Simulation summary

According to LAK on r2SCAN geometries, an O atom (bonded to 2 In and 1 Ga; 3.77 Å from the defect) at an O vacancy (charge 0; the missing O was bonded to 1 In, 1 Ga and 1 Zn; nearest metals In at 1.4 Å, Ga at 1.4 Å, Zn at 2.6 Å, Zn at 3.4 Å and Zn at 3.5 Å) in amorphous InGaZnO4 of low density (5.24 g/cm³) (remark: such values missed their lab check; a learned potential made the glass) has a ¹⁷O C_Q of 4.96 MHz.